| compound | space group | case | theory | integrated spin magnetization in the atom's Voronoi volume [electrons] |
|---|---|---|---|---|
| diamond-cubic Ge | Fd-3m | interstitial Mn, at the measured lattice, charge +2, spin 5/2, about Td symmetry, nucleus: Ge with 4 Ge at 2.45 to 2.52 Å and 1 Mn at 2.58 Å, 2.58 Å from the atom with the most spin, mean of 4 alike | r²SCAN on HSE06 geometries | 0.040 |